First-principles data

According to PBEsol, C$_4$Ta$_2$TiV (C2/m) ([010] axis strained uniaxially by -2.4%) has a longest distance from Ta to its first shell of neighbours of 2.209 Å and a mean transverse strain of 0.584 %.
At the r2SCAN level, AsNb$_4$P$_5$Ta$_2$ (Imm2) ([001] axis strained uniaxially by +2%) shows a longest distance from Ta to its first shell of neighbours of 2.596 Å and a mean transverse strain of -0.493 %.
According to PBE, O$_5$Ta$_2$ (Cmmm) ([100] axis strained uniaxially by +3%) has a longest distance from Ta to its first shell of neighbours of 2.192 Å and a mean transverse strain of -0.806 %.
At the r2SCAN level, P$_2$TaV (C2) (biaxial ε$_∥$ = +1%, (001) plane) shows a longest distance from Ta to its first shell of neighbours of 2.542 Å and a strain normal to the (001) plane of -0.431 %.
According to r2SCAN+D3(BJ), Mo$_3$S$_8$Ta (Imm2) has a longest distance from Ta to its first shell of neighbours of 2.444 Å.
At the PBEsol level, TaRuRhCo (Pmmm) (+3% uniaxial strain along [010]) shows a longest distance from Ta to its first shell of neighbours of 2.713 Å and a mean transverse strain of -0.977 %.
At the r2SCAN level, TaV2CN2 (Amm2) (-2.4% biaxial strain in the (001) plane) shows a longest distance from Ta to its first shell of neighbours of 2.183 Å and a strain normal to the (001) plane of 1.437 %.
According to PBEsol, ordered Ta$_{1.5}$Nb$_{0.5}$O$_5$ (Amm2) (biaxial ε$_∥$ = +1.6%, (001) plane) has a longest distance from Ta to its first shell of neighbours of 1.997 Å and a strain normal to the (001) plane of -1.097 %.
At the PBEsol level, LaTaO4 (Cmc21) (+3.6% biaxial strain in the (001) plane) shows a longest distance from Ta to its first shell of neighbours of 2.049 Å and a strain normal to the (001) plane of -2.943 %.
According to PBE+D3(BJ), As$_2$Br$_2$PtTa (Pm) ([010] axis strained uniaxially by +1%) has a longest distance from Ta to its first shell of neighbours of 2.869 Å.
According to PBE, O$_5$TaV (Pmn2$_1$) has a longest distance from Ta to its first shell of neighbours of 2.153 Å.
According to PBEsol, AgCs$_2$S$_4$Ta (Fddd) ([001] axis strained uniaxially by +3%) has a longest distance from Ta to its first shell of neighbours of 2.290 Å and a mean transverse strain of -0.633 %.